Calculated properties

The reaction CH3* + H* → CH4(g) (recombinative desorption) at two top atoms that face each other across a trough (Si-CH3 and Ge-H) on otherwise H-passivated Si(110) surface (cell area 1.25 nm²) was studied in HSE06-D3(BJ)//r2SCAN+rVV10 (remark: its k-points omit Γ, so the gap may be too wide), where its computed gap of the thin slab with its surface states (before the step) equals 2.50 eV, its highest occupied level of the slab (before the step, relative to vacuum) equals -5.41 eV, its lowest unoccupied level of the slab (before the step, relative to vacuum) equals -2.92 eV, its computed gap of the thin slab with its surface states (at the transition state) equals 1.87 eV, its computed gap of the thin slab with its surface states (after the step, with any gaseous product gone) equals 1.42 eV and its highest occupied level of the slab (after the step, with any gaseous product gone, relative to vacuum) equals -5.24 eV.
Within HSE06-D3(BJ)//r2SCAN+rVV10, the reaction O-H* + O-Al(NMe2)2* → (O)2Al(NMe2)* + HNMe2 (later ligand exchange; following O-H* + Al(NMe2)3 → O-Al(NMe2)2* + HNMe2; the grafted Al is bonded to one O and one OH of the surface) on (0001) surface of α-Al2O3, hydroxylated with 15.3 bridging OH per nm² (cell area 1.37 nm²) is found to have a computed gap of the thin slab with its surface states (before the step) of 4.31 eV, a highest occupied level of the slab (before the step, relative to vacuum) of -5.13 eV, a lowest unoccupied level of the slab (before the step, relative to vacuum) of -0.82 eV, a computed gap of the thin slab with its surface states (at the transition state) of 4.35 eV, a computed gap of the thin slab with its surface states (after the step, with any gaseous product gone) of 4.37 eV and a highest occupied level of the slab (after the step, with any gaseous product gone, relative to vacuum) of -5.29 eV.
The reaction TiCl4 → TiCl3* + Cl* (dissociative adsorption) on bare amorphous InGaZnO4 (1.16 nm² cell) was studied in HSE06-D3(BJ)//r2SCAN+rVV10 (remark: one patch of a glass that a learned potential made), where its computed gap of the thin slab with its surface states (before the step) equals 2.99 eV, its highest occupied level of the slab (before the step, relative to vacuum) equals -8.03 eV, its lowest unoccupied level of the slab (before the step, relative to vacuum) equals -5.04 eV, its computed gap of the thin slab with its surface states (at the transition state) equals 3.04 eV and its computed gap of the thin slab with its surface states (with the products adsorbed) equals 2.68 eV.
Within HSE06-D3(BJ)//r2SCAN+rVV10, the etch step (*As)2(*AsBr)GaBr → the surface without it + GaBr(g) (GaBr leaving; once the site has reacted with 1 Br2) on clean GaAs(110) surface (cell area 1.35 nm²) (remark: a structure isn't fully relaxed; it's only for a move to another site; its electronic state is in doubt; its k-points omit Γ, so the gap may be too wide; the saddle may be that of another motion) is found to have a computed gap of the thin slab with its surface states (at the transition state) of 0.42 eV.